PET-OMat-S (machine-learned potential) predicts that Ca6ZrSe8 (space group Fm-3m) (remark: without LO-TO splitting) has a highest optical phonon frequency at Γ of 249 cm^-1.

MACE-MPA-0 (machine-learned potential) predicts that Nb3Ni2 (space group I4/mmm) has a minimum optical phonon frequency ω$_{min}$ at the Γ point (imaginary modes negative) of 106.6 cm^-1.